[r²SCAN+rVV10] a-Si₃N₄ surface model with 4.3 NH₂ sites and 4.3 NH sites per nm², etch step (*N)2(*NH)Si(NH2) + HF(g) → (*N)(*NH)SiF(NH2) + *NH (HF breaking the Si-N back bond (to *N)), Si site with initial Si-N bond lengths of 1.71, 1.71, 1.81 and 1.85 Å, cleavage of the 1.85 Å bond, 1.16 nm² surface cell (remark: one patch of a glass that a learned potential made; one site of one small amorphous model; the surface is metastable, as it has a lower form): position of the slab's highest filled level prior to reaction, with the vacuum level set to zero = -4.52 eV, lowest unoccupied level of the slab relative to the vacuum level before reaction = -0.78 eV
[PBEsol ΔSCF on r²SCAN+rVV10 geometries] pristine Cu(111), Co atom (in C11H10Co2O5; bonded to 4 C, and to 3 Cu of the surface) of the adsorbed product of the step CCTBA → CO* + C11H10Co2O5* (CCTBA dissociates at its Co-C bond), at a coverage of 1.14/nm² (remark: not checked against measurements; the product may have lower forms; less sure for a transition metal in a compound): core-level Co 2p3/2 binding-energy shift (relative to Co bonded to 5 C and Co in gaseous CCTBA, after adding the adsorbate-free surface's work function) = -2.63 eV
[ωB97X-D3(BJ)] gas-phase protolysis Ni(CH2CHCH2)Cp + H2O2 → Ni(OOH)Cp + CH3CHCH2: activation entropy ΔS‡ at 298 K and 1 bar (triplet pathway, relative to isolated reactants) = -133.3 J/(mol K), ZPE correction to ΔH‡ (triplet surface, relative to separated reactants) = -11.7 kJ mol⁻¹
[PBEsol] OH-terminated α-cristobalite SiO₂(101) with 4.9 single Si-OH groups per nm², band of the N-C stretch of CH3 bonded to N (mixed with the C-C stretch of CH3 bonded to C; one mode per cell) at the reacting site before the step O-Hf(NEtMe)(OH)2* + H2O → O-Hf(OH)3* + HNEtMe (earlier: Hf(NEtMe)4 binds at O-H and loses NEtMe as HNEtMe, then H2O replaces the grafted group's NEtMe with OH, releasing HNEtMe (twice)), cell area 1.6 nm² (remark: such values missed their lab check in r2SCAN+rVV10): harmonic wavenumber = 984 cm^-1
[rev-vdW-DF2] MoCl₄ adsorbed on Mo(321) with a precoverage of 7.2 CH₃ nm⁻², surface cell area 1.11 nm² (remark: this method missed its lab check on clean surfaces; the layer rearranges into a higher form than its reference, and a lower one may exist; an adsorbed state may be short-lived; it may split as it lands; the search may have missed a lower arrangement of the layer): ΔΔE_ads vs. clean surface (positive = weaker binding) = 2.82 eV
[HSE06] molybdenite (MoS₂) in P6₃/mmc, Ni_{Mo} defect (remark: a charge may not be stable; less sure for a partly filled d or f shell; a lower state may be missing; this method missed its lab check): (1-/0) charge transition level below the CBM = 0.88 eV, (2-/1-) charge transition level below the CBM = 0.07 eV, (4-/2-) charge transition level below the CBM = 0.05 eV
[LDA] Hf₀.₅Zr₀.₅O₂, o-phase, Pbca, antipolar, film constrained in plane to the (011) net of the polar phase, biaxially strained by +2%, own lowest-energy orientation, alloy modeled by one Hf₁₆Zr₁₆O₆₄ SQS (remark: not checked against measurements): shortest axis of the pseudocubic unit cell = 4.972 Å, intermediate pseudocubic lattice parameter = 5.035 Å, long-axis lattice parameter of the pseudocubic cell = 5.302 Å
[HSE06 on r²SCAN geometries] amorphous In-Zn-O with In:Zn = 1:5, In atom (bonded to 5 O; 3.17 Å from the defect) at interstitial H (charge -1; as a hydroxyl; nearest metals Zn at 2.4 Å, Zn at 2.5 Å, Zn at 2.7 Å, Zn at 2.8 Å and In at 2.8 Å) (remark: such values missed their lab check, which had only other elements; a learned potential made the glass; it may ionize in a larger cell; metals trap two of the electrons, and in HSE06 such forms are almost never as stable as charge +1; includes a lasting rearrangement of the glass): ¹¹⁵In quadrupolar coupling constant C_Q = -230 MHz
[RPBE//rev-vdW-DF2] reaction Hf(MeCp)* + H* → Hf* + MeCpH* on Si-terminated HfSi(210) (axes b < c < a), MeCpH: 1-methylcyclopentadiene (remark: this method puts whole depositions too far uphill): ΔEr (each adsorbed species calculated separately) = 2.41 eV
[RPBE//rev-vdW-DF2] the reaction SiFCH3* → SiCH3* + F* on Si/Ti-terminated Ti5Si3(0001) (remark: not checked against measurements; the program warned about an electronic state): ΔEr (each adsorbed species calculated separately) = -0.73 eV
[RPBE//rev-vdW-DF2] elementary step SiICH₃* → CH₃* + SiI* over Si/Ti-terminated C54-TiSi₂(131) with lattice axes ordered a < b < c: activation energy from the adsorbed reactant = 1.56 eV
[RPBE] diffusion of the pair of substitutional Cu and a vacancy on Ru sites along the Σ9 (221)[1-10] symmetric tilt grain boundary in CsCl-type RuAl (remark: not checked against measurements): E_segr vs the same defect in bulk RuAl (<0 = bound) = -0.75 eV
[harmonic transition-state theory on RPBE//rev-vdW-DF2] MoBr₃* → MoBr₂* + Br* on the Mo/Si-terminated (110) surface of tetragonal MoSi₂ (remark: no saddle, and the path may rise further): log₁₀ of the forward rate constant kf (s⁻¹) at 200 °C = 11.9, log₁₀ of the forward rate constant kf (s⁻¹) at 300 °C = 12.0, log₁₀ of the forward rate constant kf (s⁻¹) at 400 °C = 12.1, log₁₀(k_−1/s⁻¹), reverse step, per site with θ = 1 for each reacting adsorbate, T = 300 °C = 12.2
[PBEsol] MgO, O-vacancy-assisted migration of O-site S, path: the lowest for long-range travel, charge +2 (remark: not checked against measurements): minimum eigenvalue of ΔPij = Pij(saddle) − ⟨Pij(ground state)⟩, averaged over orientations, P being the elastic dipole tensor (positive for expansion) = -2.0 eV, middle principal value of the elastic dipole difference between the transition state and the orientational average of the ground state, positive for expansion = 5.2 eV, ΔP_max, largest principal elastic dipole of the transition state after subtracting the orientation-averaged ground-state dipole (positive for dilatation of the crystal) = 15.8 eV
[PBE0-D3(BJ) on r²SCAN+rVV10 geometries] Ta₃N₅ glass, reaction Ta-N + NH3 → Ta-NH2 + H-N of one molecule with one Ta-N bond, one representative bond of length 2.06 Å between the attacked Ta (bound to 5 N) and the departing N (bound to 4 Ta, at 100°, 112° and 134° to the bond) (remark: not checked against measurements; a learned potential made the glass; other bonds change too; the search is unsure in glasses with a metal): E(pre-reaction complex) − E(empty glass) − E(free molecule) = 0.53 eV
[G0W0@ωB97X-D3(BJ)//ωB97X-D3(BJ)] gaseous MgPh2, name: diphenylmagnesium (remark: not checked against measurements): binding energy of the occupied level numbered 8 from the HOMO, degenerate sets counted once = 14.5 eV, binding energy of the occupied level numbered 9 from the HOMO, degenerate sets counted once = 15.1 eV, binding energy of the occupied level numbered 10 from the HOMO, degenerate sets counted once = 16.8 eV, binding energy of the occupied level numbered 11 from the HOMO, degenerate sets counted once = 19.0 eV, binding energy of the occupied level numbered 12 from the HOMO, degenerate sets counted once = 23.0 eV, binding energy of the occupied level numbered 13 from the HOMO, degenerate sets counted once = 25.9 eV
[HISS] ZnGaInO₄ in P2/m, Mg_{Zn}-V_{In} complex, ordered-cation cell, In site, coordination number 6 (O), d_avg = 2.19 Å, M = 2 μB (q = -1), M = 1 μB (q = -2) (remark: the same atoms are lower as another defect; this method missed its lab check): (2-/1-) charge transition level above the VBM = 1.85 eV, (2-/1-) charge transition level below the CBM = 2.19 eV
[HSE06 ΔSCF] relaxed Si₀.₂₅Ge₀.₇₅(001) capped with SiO₂, Ge atom (bonded to 2 Si at 2.45 to 2.46 Å and 1 Ge at 2.54 Å; 0.0 Å from the defect's centre; 0.7 Å into the Si0.25Ge0.75 from the interface) at a Ge dangling bond (backed by two Si and one Ge) (charge -1; 0.7 Å into the Si0.25Ge0.75 from the interface) in a stack (remark: atoms' shifts narrowly missed their lab check; one small model of the interface; the alloy is an ordered stand-in): ΔBE (Ge 2p, same atom, with defect minus without) = -1.42 eV
[HSE06] interstitial H near the SiO₂/Si₀.₇₅Ge₀.₂₅(110) interface, with the Si₀.₇₅Ge₀.₂₅ strained to Si, 0.2 Å into the Si0.75Ge0.25 from interface 1, bonded to 1 Si at charge +1, bonded to 1 Si at charge -1, Fermi level at the VBM of Si0.75Ge0.25, against H2 molecules (remark: one site in one model; not checked against measurements): formation energy of the +1 charge state = 0.48 eV
[transition-state theory with Eckart tunneling on ωB97M-V//ωB97X-D3(BJ)] gas-phase addition reaction between Mo((CH₃)₃CN)2(N(CH₃)₂)2 and N₂H₄ that gives Mo((CH₃)₃CNH)((CH₃)₃CN)(N(CH₃)₂)2(NH₂NH) (remark: not checked against measurements; may be far slower at low pressure): log10 of the high-pressure-limit rate constant (cm³ molecule⁻¹ s⁻¹) at 100 °C = -29.7, log10 of the high-pressure-limit rate constant (cm³ molecule⁻¹ s⁻¹) at 200 °C = -26.9, log10 of the high-pressure-limit rate constant (cm³ molecule⁻¹ s⁻¹) at 300 °C = -25.0, log10 of the high-pressure-limit rate constant (cm³ molecule⁻¹ s⁻¹) at 400 °C = -23.5
[r²SCAN] BN in F-43m, O_{N}-Si_{B} complex, charge 0, Cs symmetry, atom: the defect's O, with 2 B and 1 Si as neighbours: highest single-atom vibrational wavenumber with all other atoms frozen = 860 cm^-1, Einstein wavenumber along the intermediate principal axis (all other atoms fixed) = 830 cm^-1, Einstein wavenumber along the softest principal axis (all other atoms fixed) = 538 cm^-1
[PBEsol + Landauer transport] MnP-type NiSi (101) twin boundary with Cu in place of Ni, GB solute coverage = 0.99 atoms nm⁻² (remark: the same calculation in r2SCAN missed its lab check on pure metals' clean boundaries; a lower structure may exist; may not be converged): increase in resistance-area product over the clean boundary = -0.33 fΩ m², area-normalized resistance = 1.27 fΩ m², mean probability of electron backscattering at the interface = 44.6 %, Landauer G/A = 0.3500 ×10¹⁵ S/m²
[RPBE on r²SCAN geometries] WC in P-6m2, In_{W} defect (remark: not checked against measurements): In impurity formation energy, referenced to bulk In and bulk W = 5.93 eV
[r²SCAN] anatase TiO₂, Sc_{Ti} defect (remark: this charge state isn't settled): Bader charge of the Sc atom in charge state +3 = 2.09 e
[r²SCAN+rVV10] a shorted capacitor of polar (Pca21) HfO2 (001) between NiO2-ended LaNiO3(001) electrodes, 8 cation planes thick, cubic perovskite LaNiO3 strained to fit the film, abrupt single-domain model, polarization counted from cubic fluorite (remark: this method missed its lab check; the electrode is strained by up to 6.6%; an electrode reconstructed; sensitive to spin; a band edge is near the Fermi level in r2SCAN+rVV10, so carriers may spill into the film; includes any change in the interface's bonding): change in electron Schottky barrier height on polarization reversal (P away from minus toward the electrode) = 0.18 eV, effective screening length λ_eff = 0.015 Å
[HSE06] missing O atom with H added, near the boundary of amorphous HfO₂ on amorphous SiO₂ (model 2), 0.3 Å deep in a-HfO₂, measured from interface 1 (remark: one site in one model; a lower structure may be missing; not checked against measurements): DFT reaction energy of passivation against H₂ molecules, EF at mid-gap in amorphous HfO₂ (negative values exothermic) = -0.11 eV
[r²SCAN-D4/SMD//B3LYP-D4 with 12 explicit outer waters] aqueous complexation reaction [V(H₂O)₆]³⁺ + HPO₄²⁻ = [V(H₂PO₄)(OH)(H₂O)₄]⁺ + H₂O, ligand, in any protonation state: phosphate (remark: the same calculation in ωB97M-V/SMD missed its lab check; the method's mean absolute error on like measurements is 2.9 log units): binding constant expressed as log10 K at 25 °C = 6.3
[r²SCAN] amorphous indium gallium zinc oxide with an atomic ratio of In:Ga:Zn = 5:1:3, O atom (bonded to 3 In and 1 Zn; 3.20 Å from the defect) at interstitial H (charge -1; as H on metal; nearest metals In at 2.0 Å, In at 2.0 Å, Zn at 2.6 Å, Zn at 3.0 Å and Ga at 3.2 Å) (remark: not checked against measurements; a learned potential made the glass; usually not the lowest form at this charge; without the cell's charged background, about 0.2 eV higher per unit of positive charge; with the core hole its sign may differ): ΔEB(O 1s, initial state) with respect to the pristine-film O average = 0.40 eV, initial-state contribution to the O 1s binding energy shift, referenced to the same atom with no defect present = -0.05 eV
[LAK on r²SCAN geometries] amorphous Ga-Zn-O with Ga:Zn = 1:5, O atom (bonded to 1 Ga and 3 Zn; 3.25 Å from the defect) at interstitial H (charge +1; as a hydroxyl; nearest metals Ga at 2.4 Å, Zn at 2.4 Å, Zn at 2.5 Å, Ga at 2.6 Å and Zn at 2.7 Å) (remark: such values missed their lab check; a learned potential made the glass): ¹⁷O quadrupole coupling constant (C_Q) = -2.74 MHz
[transition-state theory on r²SCAN+rVV10] amorphous SiOₓ with x = 1.75 (modelled as Si40O70), reaction Si-O + HBr → Si-Br + H-O of one molecule with one Si-O bond, at one 1.63 Å bond picked as typical, with the attacked Si bonded to 4 O, and the leaving O to 2 Si at an angle of 137° to the bond (remark: not checked against measurements; the glass is a bond-switching model; rough, as the saddle's unstable mode wasn't resolved; no tunnelling or back reaction): log10 of the pre-exponential factor in s⁻¹ at 25 °C, including the zero-point contribution = 11.0, log₁₀ k (k in s⁻¹, from the reactant complex, 400 °C) = -1.1, decadic logarithm of the rate in s⁻¹, normalised per bond, with the dissolved molecules in equilibrium with 1 bar of gas at 400 °C = -7.4, log10 of the pre-exponential factor in s⁻¹ at 400 °C, including the zero-point contribution = 11.4, log₁₀ k (k in s⁻¹, from the reactant complex, 900 °C) = 4.3, decadic logarithm of the rate in s⁻¹, normalised per bond, with the dissolved molecules in equilibrium with 1 bar of gas at 900 °C = -2.1
[r²SCAN+rVV10] wurtzite Al₀.₈₆Sc₀.₁₄N(0001) film sandwiched between two Rh(111) electrodes under short-circuit boundary conditions, 8 cation layers thick, ordered alloy with minority cations in zigzag chains, fcc Rh strained to match the film, abrupt interfaces, single domain (remark: not checked against measurements): P⊥ (E = 0, mid-film structure, vs. layered hexagonal) = 123.6 μC cm⁻², electric displacement field at the center of the film = 123.8 μC cm⁻², through-thickness strain in the middle of the film relative to bulk strained to the same in-plane lattice = 0.0 %, mean bulk cation–anion polar displacement along the out-of-plane direction = 0.56 Å
[rev-vdW-DF2] solid Ti(C8H14NO2)2(OtBu)2 (C8H14NO2 has SMILES CC1(C)COC(C(C)(C)[O-])=N1), molecular crystal, P21/c, Z = 4 per primitive cell, hypothetical packing taken from the Zr analogue, ordered model of a disordered structure: mean distance between bonded titanium and oxygen atoms = 1.896 Å, mean distance between bonded titanium and nitrogen atoms = 2.293 Å, closest intermolecular C···H contact = 2.72 Å, nearest H–H distance between neighbouring molecules = 2.30 Å, closest intermolecular O···H contact = 2.68 Å